DFT results

At the PBEsol level, BeHg6Te7 [R3, No. 146] shows a min. optical phonon freq. at Γ (imag. as negative) of 26.65 cm-1. At the LDA+U level, Cs2AgRhF6 [Fm-3m, No. 225] shows a min. optical phonon freq. at Γ (imag. as negative) of 72.26 cm-1.